Simulation summary

formula, symmetry, system, theory, remark, result, expt.
Pt₂AuZn₆, C2/m, "(010) facet, film 3.8 angstroms in thickness", PET-MAD-S 1.6 (machine-learned potential), -, surface energy 1.1 J/m², -
Ni6In2N, Fm-3m, "neutral Ni vacancy, 36-atom cell", mBEEF, "doubtful: the average over energy may be far from the value at the Fermi level itself, and can even change the other way", density of states within about 0.4 eV of the Fermi level 0.558 states/eV per atom, -
cadmium(II) fluoride (CdF₂), P4₂/mnm, "(110) facet, film 14.5 angstroms in thickness", PBEsol, -, ionization potential 8.1 eV, "CdF2 (Fm-3m): ionisation energy 11.7 eV (photoemission threshold, Ar-sputtered and annealed surface, UPS)"
PdAuCuSn₂, P3m1, "(112̄0) facet, film 4.4 angstroms in thickness", HSE06, doubtful, work function 4.2 eV, -
TiIrCo₄, F4̄3m, "substitutional Rh impurity at the Co site, sublattice concentration 1/16", PET-OMat-S (machine-learned potential), -, substitution energy 0.4 eV, -
CuZn₂AlTe₄, I4̄2m, "substitutional Sn impurity at the Al site, sublattice concentration 1/5", r2SCAN+rVV10, -, substitution energy 1.7 eV, -
Ta₄CrMo₅C₄N₆, P3m1, widely separated impurity pair, OFR2, -, density of states within about 0.4 eV of the Fermi level 0.264 states/eV per atom, -
FeCoPt₅Ni₃, Cm, -, OFR2, -, net moment 0.9 μB per atom, -
YCuBi2, P4/nmm, "(100) surface, 9.0 Å film", LDA, doubtful: it includes the strain energy of another functional's geometry, surface energy 0.9 J/m², -
Y₂Pt₄InGa, P3̄m1, -, r2SCAN, -, density of states within about 0.2 eV of the Fermi level 0.496 states/eV per atom, -
MnSb₄Se₇, C2/m, -, r2SCAN, not the ground state, largest spin moment on one atom 4.349 μB, -
CoPdNi2Si4, Pm, -, LDA, -, density of states within about 0.4 eV of the Fermi level 0.294 states/eV per atom, -